Computed values

* Pb5S2Se3 (space group R-3m): r²SCAN formation energy -0.68 eV per atom
* lanthanum platinum palladium phosphide La2PtPdP2 (space group P-6m2): r²SCAN lowest optical phonon at the zone centre (negative if imaginary) 59.53 cm⁻¹